Compound, Space group, Method, Remark, Result
trigonal Hf₂ZrS₃Se₃, P3m1, r²SCAN+D3(BJ), -, crystallographic density Dx 6.035 g/cm³; average nearest-neighbor distance ⟨dNN⟩ 2.590 angstrom; unit cell dimension a 3.702 angstrom; c 18.11 angstrom; mean bond length between the Hf site and its 6 nearest neighbours 2.607 angstrom
monoclinic PbSr₂O₄, P2₁/m, r2SCAN, -, crystallographic density Dx 5.650 g/cm³; average nearest-neighbor distance ⟨dNN⟩ 2.170 angstrom; unit cell dimension a 6.309 angstrom; unit-cell parameter b 6.313 angstrom; c 6.937 angstrom; angle between the a and c axes of the conventional cell 108.2 deg
Hf2Cl4IBr3, P1, HSE06+D3, -, crystallographic density Dx 4.308 g/cm³; average nearest-neighbor distance ⟨dNN⟩ 2.481 angstrom; unit cell dimension a 6.222 angstrom; unit-cell parameter b 6.502 angstrom; c 8.425 angstrom; mean nearest-neighbor distance dNN(Br) 2.451 angstrom
monoclinic MoVTiTe₆, Cm, r²SCAN+rVV10, -, crystallographic density Dx 6.803 g/cm³; average nearest-neighbor distance ⟨dNN⟩ 2.665 angstrom; unit cell dimension a 17.34 angstrom; unit-cell parameter b 3.612 angstrom; c 8.024 angstrom; angle between the a and c axes of the conventional cell 111.1 deg
HfScZn2, Fm-3m, r2SCAN, -, crystallographic density Dx 8.168 g/cm³; average nearest-neighbor distance ⟨dNN⟩ 2.860 angstrom; unit cell dimension a 6.604 angstrom; mean bond length between the Sc site and its 8 nearest neighbours 2.860 angstrom
monoclinic Lu₄N₂TeSSe, Cm, r2SCAN, -, crystallographic density Dx 8.188 g/cm³; average nearest-neighbor distance ⟨dNN⟩ 2.350 angstrom; unit cell dimension a 13.13 angstrom; unit-cell parameter b 3.854 angstrom; c 10.07 angstrom; angle between the a and c axes of the conventional cell 129.7 deg
orthorhombic ordered Zr₁.₅Ti₀.₅Pd, Amm2, r2SCAN, -, crystallographic density Dx 7.768 g/cm³; average nearest-neighbor distance ⟨dNN⟩ 2.836 angstrom; unit cell dimension a 4.639 angstrom; unit-cell parameter b 4.636 angstrom; c 10.62 angstrom; mean interatomic distance between zirconium and its 14 nearest neighbouring atoms 3.124 angstrom
orthorhombic ordered Sc₀.₈₇₅Al₀.₁₂₅N, Cmmm, r2SCAN, -, crystallographic density Dx 4.271 g/cm³; average nearest-neighbor distance ⟨dNN⟩ 2.196 angstrom; unit cell dimension a 6.295 angstrom; unit-cell parameter b 8.898 angstrom; c 6.299 angstrom; mean bond length between the Al site and its 6 nearest neighbours 2.169 angstrom
orthorhombic AlCo₅, Cmmm, r2SCAN, -, crystallographic density Dx 7.914 g/cm³; average nearest-neighbor distance ⟨dNN⟩ 2.466 angstrom; unit cell dimension a 3.582 angstrom; unit-cell parameter b 10.49 angstrom; c 3.591 angstrom; mean bond length between the Co site and its 12 nearest neighbours 2.511 angstrom
Ge4Se3S, Cm, PBEsol, -, crystallographic density Dx 4.424 g/cm³; average nearest-neighbor distance ⟨dNN⟩ 2.491 angstrom; unit cell dimension a 14.93 angstrom; unit-cell parameter b 3.604 angstrom; c 10.78 angstrom; angle between the a and c axes of the conventional cell 133.6 deg
RbKInF5, Pmmm, r2SCAN, -, crystallographic density Dx 3.438 g/cm³; average nearest-neighbor distance ⟨dNN⟩ 2.299 angstrom; unit cell dimension a 4.164 angstrom; unit-cell parameter b 6.112 angstrom; c 6.346 angstrom; mean bond length between the In site and its 6 nearest neighbours 2.059 angstrom
tetragonal WCaS₄, I4₁/a, r2SCAN, -, crystallographic density Dx 3.993 g/cm³; average nearest-neighbor distance ⟨dNN⟩ 2.324 angstrom; unit cell dimension a 6.227 angstrom; c 15.11 angstrom; mean first-shell distance ⟨R⟩ for the S site 2.198 angstrom
Pb3MgSe2Te2, R3m, HSE06, -, crystallographic density Dx 7.395 g/cm³; average nearest-neighbor distance ⟨dNN⟩ 3.031 angstrom; unit cell dimension a 4.363 angstrom; c 43.28 angstrom; mean bond length between the Mg site and its 6 nearest neighbours 2.942 angstrom
tetragonal PdBaN, P4₂/mmc, r2SCAN, -, crystallographic density Dx 6.789 g/cm³; average nearest-neighbor distance ⟨dNN⟩ 2.252 angstrom; unit cell dimension a 3.916 angstrom; c 8.220 angstrom; mean bond length between the Pd site and its 2 nearest neighbours 1.958 angstrom
monoclinic GaInNSb, P2₁/m, PBEsol, -, crystallographic density Dx 7.035 g/cm³; average nearest-neighbor distance ⟨dNN⟩ 2.178 angstrom; unit cell dimension a 3.276 angstrom; unit-cell parameter b 5.212 angstrom; c 8.998 angstrom; angle between the a and c axes of the conventional cell 100.1 deg
rhombohedral Ag₃NaK₂Sb₂, R3̄m, r2SCAN, -, crystallographic density Dx 4.635 g/cm³; average nearest-neighbor distance ⟨dNN⟩ 3.055 angstrom; unit cell dimension a 6.050 angstrom; c 22.66 angstrom; mean bond length between the Na site and its 18 nearest neighbours 3.985 angstrom
BaZn2Ni, R3m, r2SCAN, -, crystallographic density Dx 6.031 g/cm³; average nearest-neighbor distance ⟨dNN⟩ 2.639 angstrom; unit cell dimension a 4.299 angstrom; mean bond length between the Zn site and its 6 nearest neighbours 2.522 angstrom
Li2SiSe3, Cc, r2SCAN, -, crystallographic density Dx 3.367 g/cm³; average nearest-neighbor distance ⟨dNN⟩ 2.339 angstrom; unit cell dimension a 6.829 angstrom; unit-cell parameter b 12.54 angstrom; c 6.605 angstrom; angle between the a and c axes of the conventional cell 103.4 deg
orthorhombic GaAl₄P₃Se₃, Pmm2, HSE06, -, crystallographic density Dx 3.404 g/cm³; average nearest-neighbor distance ⟨dNN⟩ 2.362 angstrom; unit cell dimension a 3.863 angstrom; unit-cell parameter b 11.59 angstrom; c 5.530 angstrom; mean interatomic distance between gallium and its 4 nearest neighbouring atoms 2.379 angstrom
Lu2AsO2, I4/mmm, PBEsol, -, crystallographic density Dx 9.117 g/cm³; average nearest-neighbor distance ⟨dNN⟩ 2.371 angstrom; unit cell dimension a 3.665 angstrom; c 12.39 angstrom; mean bond length between the Lu site and its 4 nearest neighbours 2.149 angstrom
orthorhombic HfScLuC₂, Imm2, r2SCAN, -, crystallographic density Dx 8.740 g/cm³; average nearest-neighbor distance ⟨dNN⟩ 2.312 angstrom; mean interatomic distance between scandium and its 4 nearest neighbouring atoms 2.361 angstrom; mean interatomic distance between lutetium and its 4 nearest neighbouring atoms 2.384 angstrom
monoclinic CuMnCr₁₀, C2/m, r2SCAN, doubtful, crystallographic density Dx 6.703 g/cm³; average nearest-neighbor distance ⟨dNN⟩ 2.563 angstrom; unit cell dimension a 8.404 angstrom; unit-cell parameter b 5.982 angstrom; c 6.634 angstrom; angle between the a and c axes of the conventional cell 108.5 deg
rhombohedral ordered GeS₀.₇₅Te₀.₂₅, R3m, r2SCAN, -, crystallographic density Dx 4.219 g/cm³; average nearest-neighbor distance ⟨dNN⟩ 2.449 angstrom; unit cell dimension a 4.793 angstrom; c 30.52 angstrom; mean bond length between the Ge site and its 4 nearest neighbours 2.689 angstrom
orthorhombic HgLiRbTe₂, Cmme, r2SCAN, -, crystallographic density Dx 5.184 g/cm³; average nearest-neighbor distance ⟨dNN⟩ 2.937 angstrom; unit cell dimension a 6.542 angstrom; unit-cell parameter b 15.63 angstrom; c 6.867 angstrom; mean interatomic distance between rubidium and its 16 nearest neighbouring atoms 4.226 angstrom